{"compound": "Cu2CdSnO4", "space_group": "P-3m1", "system": "+0.75% biaxial strain in the (0001) plane", "method": "PET-OMat-S (machine-learned potential)", "energy relative to the unstrained cell [meV/atom]": 0.628, "mean in-plane stress, positive in tension [GPa]": 0.891}
{"compound": "NiAl5", "space_group": "C2/m", "system": "+4.5% biaxial strain in the (001) plane", "method": "DFT (PBEsol)", "remark": "doubtful", "energy relative to the unstrained cell [meV/atom]": 25.26}